Calculated properties

Hf2CoP [P21/m] was studied in PBEsol, where its formation energy equals -0.99 eV per atom.